Calculated properties

amorphous-phase As$_2$Se$_3$, reaction As-As + HCl → As-Cl + H-As of one molecule with one As-As bond, at one 2.55 Å bond picked for a low transition state, with the attacked As bonded to 2 Se and 1 As, and the leaving As to 1 Se and 2 As at angles of 85° and 101° to the bond, at the transition state by r²SCAN+rVV10 (remark: a learned potential made the glass; the highest of 2 saddles; a higher saddle may lie on the way) -> q$_{Bader}$(attacked As) 0.67 e, q$_{Bader}$(leaving As) 0.46 e, Bader charge q of the Cl from the incoming molecule -0.53 e, Bader charge on the transferred H atom -0.19 e